| Crystal | System | Theory | Remark | Result |
|---|---|---|---|---|
| gas-phase reaction PH2(hmds) → PH2 + hmds | hmds: bis(trimethylsilyl)amido | a collision-limit estimate on r2SCAN-D4//PBE0-D3(BJ) | not checked against measurements | common logarithm of an upper bound on the high-pressure-limit rate constant in s⁻¹ at 200 °C -13.5; common logarithm of an upper bound on the high-pressure-limit rate constant in s⁻¹ at 300 °C -7.8; common logarithm of an upper bound on the high-pressure-limit rate constant in s⁻¹ at 400 °C -3.7 |
| gas-phase reaction Ga(OH)2 → Ga(OH) + OH | - | a collision-limit estimate on CCSD(T)//PBE0-D3(BJ) | not checked against measurements | common logarithm of an upper bound on the high-pressure-limit rate constant in s⁻¹ at 200 °C -5.2; common logarithm of an upper bound on the high-pressure-limit rate constant in s⁻¹ at 300 °C -1.3; common logarithm of an upper bound on the high-pressure-limit rate constant in s⁻¹ at 400 °C 1.4 |
| gas-phase reaction Si(NMe2)4 → Si(NMe2)3 + NMe2 | - | a collision-limit estimate on ωB97M-V//PBE0-D3(BJ) | not checked against measurements | common logarithm of an upper bound on the high-pressure-limit rate constant in s⁻¹ at 200 °C -25.0; common logarithm of an upper bound on the high-pressure-limit rate constant in s⁻¹ at 300 °C -16.9; common logarithm of an upper bound on the high-pressure-limit rate constant in s⁻¹ at 400 °C -11.3 |
| gas-phase reaction Mo(NMe2)6 → Mo(NMe2)5 + NMe2 | - | a collision-limit estimate on ωB97M-V//PBE0-D3(BJ) | not checked against measurements | common logarithm of an upper bound on the high-pressure-limit rate constant in s⁻¹ at 200 °C 6.6; common logarithm of an upper bound on the high-pressure-limit rate constant in s⁻¹ at 300 °C 9.3; common logarithm of an upper bound on the high-pressure-limit rate constant in s⁻¹ at 400 °C 11.1 |
| gas-phase reaction AsCl2(NH2) → AsCl2 + NH2 | - | a collision-limit estimate on ωB97M-V//PBE0-D3(BJ) | not checked against measurements | common logarithm of an upper bound on the high-pressure-limit rate constant in s⁻¹ at 200 °C -14.0; common logarithm of an upper bound on the high-pressure-limit rate constant in s⁻¹ at 300 °C -8.5; common logarithm of an upper bound on the high-pressure-limit rate constant in s⁻¹ at 400 °C -4.6 |
| the gas-phase reaction [Ge(OtBu)2]2 → 2 Ge(OtBu)2 | - | a collision-limit estimate on PBE0-D3(BJ) | not checked against measurements; at the collision or kT/h limit | common logarithm of an upper bound on the high-pressure-limit rate constant in s⁻¹ at 400 °C 13.1 |
| the gas-phase reaction Pt(EtCp)Me3 → PtMe3 + EtCp | - | a collision-limit estimate on PBE0-D3(BJ) | not checked against measurements | common logarithm of an upper bound on the high-pressure-limit rate constant in s⁻¹ at 200 °C -11.0; common logarithm of an upper bound on the high-pressure-limit rate constant in s⁻¹ at 300 °C -5.3; common logarithm of an upper bound on the high-pressure-limit rate constant in s⁻¹ at 400 °C -1.4 |
| gas-phase reaction WCl5(SMe) → WCl5 + SMe | - | a collision-limit estimate on ωB97M(2)//PBE0-D3(BJ) | not checked against measurements; spin-orbit coupling is treated only roughly | common logarithm of an upper bound on the high-pressure-limit rate constant in s⁻¹ at 200 °C 2.2; common logarithm of an upper bound on the high-pressure-limit rate constant in s⁻¹ at 300 °C 5.0; common logarithm of an upper bound on the high-pressure-limit rate constant in s⁻¹ at 400 °C 6.9 |
| gas-phase reaction SnCl3(OH) → SnCl2(OH) + Cl | - | a collision-limit estimate on r2SCAN-D4//PBE0-D3(BJ) | not checked against measurements | common logarithm of an upper bound on the high-pressure-limit rate constant in s⁻¹ at 200 °C -21.0; common logarithm of an upper bound on the high-pressure-limit rate constant in s⁻¹ at 300 °C -14.3; common logarithm of an upper bound on the high-pressure-limit rate constant in s⁻¹ at 400 °C -9.7 |
| the gas-phase reaction SbMe2(vinyl) → SbMe2 + vinyl | - | a collision-limit estimate on r2SCAN-D4//PBE0-D3(BJ) | not checked against measurements | common logarithm of an upper bound on the high-pressure-limit rate constant in s⁻¹ at 200 °C -9.6; common logarithm of an upper bound on the high-pressure-limit rate constant in s⁻¹ at 300 °C -4.6; common logarithm of an upper bound on the high-pressure-limit rate constant in s⁻¹ at 400 °C -1.1 |
| the gas-phase reaction AsCl2I → AsCl2 + I | - | a collision-limit estimate on r2SCAN-D4//PBE0-D3(BJ) | not checked against measurements | common logarithm of an upper bound on the high-pressure-limit rate constant in s⁻¹ at 200 °C -4.5; common logarithm of an upper bound on the high-pressure-limit rate constant in s⁻¹ at 300 °C -0.9; common logarithm of an upper bound on the high-pressure-limit rate constant in s⁻¹ at 400 °C 1.7 |
| the gas-phase reaction LaCl2I → LaCl2 + I | - | a collision-limit estimate on r2SCAN-D4//PBE0-D3(BJ) | not checked against measurements | common logarithm of an upper bound on the high-pressure-limit rate constant in s⁻¹ at 200 °C -25.3; common logarithm of an upper bound on the high-pressure-limit rate constant in s⁻¹ at 300 °C -18.0; common logarithm of an upper bound on the high-pressure-limit rate constant in s⁻¹ at 400 °C -13.0 |
| gas-phase reaction Cr(CO)3 → Cr(CO)2 + CO | - | a collision-limit estimate on r2SCAN-D4//PBE0-D3(BJ) | not checked against measurements; a ground state's spin is unsure | common logarithm of an upper bound on the high-pressure-limit rate constant in s⁻¹ at 200 °C 1.5; common logarithm of an upper bound on the high-pressure-limit rate constant in s⁻¹ at 300 °C 4.1; common logarithm of an upper bound on the high-pressure-limit rate constant in s⁻¹ at 400 °C 6.0 |
| the gas-phase reaction GaH(NMe2)2 → Ga(NMe2)2 + H | - | a collision-limit estimate on CCSD(T)//PBE0-D3(BJ) | not checked against measurements | common logarithm of an upper bound on the high-pressure-limit rate constant in s⁻¹ at 200 °C -21.7; common logarithm of an upper bound on the high-pressure-limit rate constant in s⁻¹ at 300 °C -15.0; common logarithm of an upper bound on the high-pressure-limit rate constant in s⁻¹ at 400 °C -10.3 |
| gas-phase reaction [SiMe2]2 → 2 SiMe2 | - | a collision-limit estimate on CCSD(T)//PBE0-D3(BJ) | not checked against measurements | common logarithm of an upper bound on the high-pressure-limit rate constant in s⁻¹ at 200 °C -4.8; common logarithm of an upper bound on the high-pressure-limit rate constant in s⁻¹ at 300 °C -0.6; common logarithm of an upper bound on the high-pressure-limit rate constant in s⁻¹ at 400 °C 2.3 |
| gas-phase reaction AsMe2(OH) → AsMe2 + OH | - | a collision-limit estimate on ωB97M(2)//PBE0-D3(BJ) | not checked against measurements | common logarithm of an upper bound on the high-pressure-limit rate constant in s⁻¹ at 200 °C -21.8; common logarithm of an upper bound on the high-pressure-limit rate constant in s⁻¹ at 300 °C -14.9; common logarithm of an upper bound on the high-pressure-limit rate constant in s⁻¹ at 400 °C -10.1 |